First-principles data

At the DD-PBE0 on r²SCAN+rVV10 geometries level, perovskite-type SrHfO$_3$ co-doped on the Hf sublattice with 1 Mg and 1 W per 8 formula units (lowest-energy configuration found, relaxed to zero stress, space group P$\bar{1}$) (remark: not checked against measurements) shows a calculated E$_g$ of 4.1 eV.
At the HSE06 on r²SCAN+rVV10 geometries level, Be-Zr co-doped wurtzite AlN with 4.17% Be and 4.17% Zr on the cation sites (fully relaxed, one Al$_{44}$Be$_2$Zr$_2$N$_{48}$ SQS, uniform switching through the layered hexagonal (P6_3/mmc) structure) shows a calculated E$_g$ (at the transition state) of 3.9 eV.
At the HSE06 on r²SCAN+rVV10 geometries level, WSe$_2$, 6 layers, stacked AbA BcB AbA CaC AbA BcB (sites labeled bottom to top, uppercase for anions and lowercase for cations) (remark: not checked against measurements) shows a calculated E$_g$ of 1.6 eV.
According to r²SCAN+rVV10, Ca/Nb co-doped tetragonal HfO$_2$ (P42/nmc) with 6.25% Ca and 12.5% Nb on the cation sites (fully relaxed, single Hf$_{26}$Nb$_4$Ca$_2$O$_{64}$ SQS) (remark: not checked against measurements; the tetragonal cell is distorted, and is tetragonal only on average) has a calculated E$_g$ (counting any defect levels) of 3.5 eV.
At the optB86b-vdW level, a bilayer of SnSSe (S-Sn-Se from the bottom) in AbC AcB stacking (sites labeled bottom to top, uppercase for anions and lowercase for cations) (remark: not checked against measurements) shows a calculated E$_g$ of 0.6 eV.
According to HSE06 on r²SCAN+rVV10 geometries, Zn-Ge co-doped wurtzite GaN with 4.17% Zn and 4.17% Ge on the cation sites (fully relaxed, one Ga$_{44}$Zn$_2$Ge$_2$N$_{48}$ SQS, uniform switching through the layered hexagonal (P6_3/mmc) structure) has a calculated E$_g$ (at the transition state) of 2.6 eV.
At the rev-vdW-DF2 with spin-orbit coupling level, a two-layer SnSSe on SnS$_2$ heterostructure in the AbC AcB stacking, with Se-Sn-S sequence from the bottom in the top layer (stacking listed bottom to top, anions in uppercase, layers strained to a common in-plane lattice constant) (remark: not checked against measurements) shows a calculated E$_g$ of 0.5 eV.
At the HSE06 on r²SCAN+rVV10 geometries level, monoclinic (P21/c) HfO2 with Ba on 3.12% of the cation sites and Mo on 3.12% of the cation sites (stress-free, one quasi-random Hf30BaMoO64 cell) (remark: not checked against measurements) shows a calculated E$_g$ (counting any defect levels) of 2.5 eV.
At the HSE06 on r²SCAN+rVV10 geometries level, wurtzite Al0.75Sc0.25N with Zr on 6.25% of the cation sites and compensating vacancies on 2.08% of the cation sites ((0001) film at 0% biaxial strain, one quasi-random Al32Sc12Zr3N48 cell, lowest unconstrained path found for polarization reversal in 48 formula units) shows a calculated E$_g$ (at the transition state) of 3.6 eV.
At the r²SCAN+rVV10 level, Mg-Sn co-doped wurtzite GaN with 12.5% Mg and 12.5% Sn on the cation sites (fully relaxed, single Ga$_{36}$Mg$_6$Sn$_6$N$_{48}$ SQS) (remark: the same calculation in HSE06 missed its lab check) shows a calculated E$_g$ (counting any defect levels) of 1.2 eV.
At the HSE06 on r²SCAN+rVV10 geometries level, Be/Sn co-substituted AlN in the layered hexagonal phase, kept flat, with cation-site fractions of 16.7% and 16.7%, respectively (fully relaxed, single Al$_{32}$Be$_8$Sn$_8$N$_{48}$ SQS) (remark: this method missed its lab check) shows a calculated E$_g$ (counting any defect levels) of 2.2 eV.
At the HSE06 level, Ba/W co-doped tetragonal Hf$_{0.5}$Zr$_{0.5}$O$_2$ (P42/nmc) with 6.25% Ba and 6.25% W on the cation sites (fully relaxed, single Hf$_{14}$Zr$_{14}$Ba$_2$W$_2$O$_{64}$ SQS) (remark: not checked against measurements; the tetragonal cell is distorted, and is tetragonal only on average) shows a calculated E$_g$ (counting any defect levels) of 4.4 eV.
According to r²SCAN+rVV10, antipolar orthorhombic (Pbca) ZrO2 with Al on 12.5% of the cation sites and compensating vacancies on 3.12% of the O sites (clamped to the polar phase's (001) plane at +2% biaxial strain, in its own lowest orientation, one quasi-random Zr28Al4O62 cell) (remark: not checked against measurements) has a calculated E$_g$ (counting any defect levels) of 3.8 eV.
According to HSE06 on r²SCAN+rVV10 geometries, the antipolar Pbca phase of HfO$_2$ with La substituted on 6.25% of the cation sites and 1.56% of the O sites vacant for charge compensation (ε$_{xx}$ = ε$_{yy}$ = +1% referred to the polar phase's (111) plane, this phase's own lowest-energy orientation, one SQS realization, Hf$_{30}$La$_2$O$_{63}$) (remark: not checked against measurements) has a calculated E$_g$ (counting any defect levels) of 5.3 eV.
At the HSE06 on r²SCAN+rVV10 geometries level, Ca/Ti co-substituted AlN in the layered hexagonal phase, kept flat, with cation-site fractions of 16.7% and 16.7%, respectively (on a wurtzite-phase (0001) template at +2% epitaxial strain, single quasirandom Al$_{32}$Ca$_8$Ti$_8$N$_{48}$ supercell) (remark: this method missed its lab check) shows a calculated E$_g$ (counting any defect levels) of 1.5 eV.
At the HSE06 on r²SCAN+rVV10 geometries level, Sr-Ti co-doped wurtzite GaN with 4.17% Sr and 4.17% Ti on the cation sites (fully relaxed, single Ga$_{44}$Sr$_2$Ti$_2$N$_{48}$ SQS) (remark: this method missed its lab check) shows a calculated E$_g$ (counting any defect levels) of 3.0 eV.
At the rev-vdW-DF2 level, a bilayer of GaSe-type Ga2SeTe (Te-Ga-Ga-Se from the bottom) on SnSe2 in AbC BaaB stacking (sites lettered from the bottom, anions in capitals, strained to a common lattice) (remark: not checked against measurements; rough, as the gap is nearly or fully closed; a negative gap means that bands overlap) shows a calculated E$_g$ of -0.1 eV.
According to HSE06 on r²SCAN+rVV10 geometries, wurtzite ZnO with 25% Cd on the cation sublattice ((0001) epitaxial film, -3% biaxial strain, alloy modeled by one Zn$_{36}$Cd$_{12}$O$_{48}$ SQS) (remark: this method missed its lab check) has a calculated E$_g$ (counting any defect levels) of 1.9 eV.
According to HSE06 on r²SCAN+rVV10 geometries, antipolar orthorhombic (Pbca) HfO2 with Sr on 3.12% of the cation sites, compensating vacancies on 1.56% of the O sites and uncompensated vacancies on 3.12% of the O sites (stress-free, one quasi-random Hf31SrO61 cell) (remark: not checked against measurements) has a calculated E$_g$ (counting any defect levels) of 1.5 eV.
According to r2SCAN, layered hexagonal (held flat) AlN with Ca on 16.7% of the cation sites and Sn on 16.7% of the cation sites (stress-free, one quasi-random Al32Ca8Sn8N48 cell) (remark: the same calculation in HSE06 missed its lab check) has a calculated E$_g$ (counting any defect levels) of 1.3 eV.
At the r2SCAN level, orthorhombic antipolar ZrO$_2$ (space group No. 61, Pbca) containing cerium on 6.25% of its cation sites (ε$_{xx}$ = ε$_{yy}$ = +3% referred to the polar phase's (001) plane, this phase's own lowest-energy orientation, one SQS realization, Zr$_{30}$Ce$_2$O$_{64}$) (remark: not checked against measurements) shows a calculated E$_g$ (counting any defect levels) of 2.3 eV.
According to HSE06 on r²SCAN+rVV10 geometries, a bilayer of PtSSe (Se-Pt-S from the bottom) on PtSSe (S-Pt-Se from the bottom) in AbC BcA stacking (sites lettered from the bottom, anions in capitals) (remark: not checked against measurements) has a calculated E$_g$ of 1.8 eV.
At the HSE06 on r²SCAN+rVV10 geometries level, polar orthorhombic ZrO$_2$ whose cation sites are 3.12% La and 3.12% Sc, with 1.56% of the O sites vacant to compensate (fully relaxed, one Zr$_{30}$LaScO$_{63}$ SQS, uniform switching through the tetragonal P4_2/nmc structure) shows a calculated E$_g$ (at the transition state) of 5.1 eV.
At the HSE06 on r²SCAN+rVV10 geometries level, a bilayer of ZrSSe (Se-Zr-S from the bottom) on HfSe2 in AbC BaC stacking (sites lettered from the bottom, anions in capitals, strained to a common lattice) (remark: not checked against measurements) shows a calculated E$_g$ of 1.1 eV.